We ran DFT-r2SCAN on Sr3Zn3Si [C2/m] and found that its electronic density of states at the Fermi level N(EF) is 0.63 per eV per atom.
When YTaC2 [Pnma] is calculated with DFT-r2SCAN, the electronic density of states at the Fermi level N(EF) is 0.24 per eV per atom.
When LaCrFe11 [Imm2] is calculated with DFT-r2SCAN, the electronic density of states at the Fermi level N(EF) is 0.62 per eV per atom.
We ran DFT-r2SCAN on HfMoCo4 [F-43m] and found that its electronic density of states at the Fermi level N(EF) is 0.91 per eV per atom.
When SrPt5Ge3 [Cmcm] is calculated with DFT-r2SCAN, the electronic density of states at the Fermi level N(EF) is 0.35 per eV per atom.
When Sr2Pd3Ag [R-3m] is calculated with DFT-r2SCAN, the electronic density of states at the Fermi level N(EF) is 0.38 per eV per atom.
When Ti2Ta6V [C2/m] is calculated with DFT-r2SCAN, the electronic density of states at the Fermi level N(EF) is 1.36 per eV per atom.
When Mg2RuIn [Immm] is calculated with DFT-r2SCAN, the electronic density of states at the Fermi level N(EF) is 0.25 per eV per atom.
We ran DFT-r2SCAN on Zr3CuS [Cmcm] and found that its electronic density of states at the Fermi level N(EF) is 0.97 per eV per atom.
When V6O13 [C2/m] is calculated with r²SCAN+U, the electronic density of states at the Fermi level N(EF) is 0.10 per eV per atom.
When ThAu2Ge2 [I4/mmm] is calculated with DFT-r2SCAN, the electronic density of states at the Fermi level N(EF) is 0.31 per eV per atom.
We ran DFT-r2SCAN on CaY2InN [P4/mmm] and found that its electronic density of states at the Fermi level N(EF) is 0.082 per eV per atom.
We ran DFT-r2SCAN on MgIrGa3 [P21/m] and found that its electronic density of states at the Fermi level N(EF) is 0.26 per eV per atom.
We ran DFT-r2SCAN on Ti12PdAl3 [P4/mmm] and found that its electronic density of states at the Fermi level N(EF) is 0.99 per eV per atom.
We ran DFT-r2SCAN on Sc4HfN4 [I4/m] and found that its electronic density of states at the Fermi level N(EF) is 0.26 per eV per atom.
We ran DFT-r2SCAN on Y3IrZn3 [C2/m] and found that its electronic density of states at the Fermi level N(EF) is 0.77 per eV per atom.
When BaAg8In4 [I4/mmm] is calculated with DFT-r2SCAN, the electronic density of states at the Fermi level N(EF) is 0.34 per eV per atom.
We ran DFT-r2SCAN on Ba4SrAg [P21/m] and found that its electronic density of states at the Fermi level N(EF) is 0.77 per eV per atom.
We ran DFT-r2SCAN on LuRh2 Laves phase and found that its electronic density of states at the Fermi level N(EF) is 0.51 per eV per atom.
When Sc2PtP [Amm2] is calculated with DFT-r2SCAN, the electronic density of states at the Fermi level N(EF) is 0.35 per eV per atom.
When Ti4P3 [I-43d] is calculated with DFT-r2SCAN, the electronic density of states at the Fermi level N(EF) is 0.62 per eV per atom.
When SrCo6S8 [R-3] is calculated with DFT-r2SCAN, the electronic density of states at the Fermi level N(EF) is 0.52 per eV per atom.
When Gd3Pd6Sb5 [Pmmn] is calculated with DFT-r2SCAN, the electronic density of states at the Fermi level N(EF) is 0.40 per eV per atom.
When Y2Co3P4 [P-4m2] is calculated with DFT-r2SCAN, the electronic density of states at the Fermi level N(EF) is 0.37 per eV per atom.